First-principles data

optPBE-vdW gives a neutral Sn-site vacancy (V_Sn) in CdSn2Te3 (I4/mmm, #139) (30-site supercell, all Δμ = 0 relative to the elemental phases) (remark: doubtful: it includes the strain energy of another functional's geometry) an energy of formation of 0.54 eV.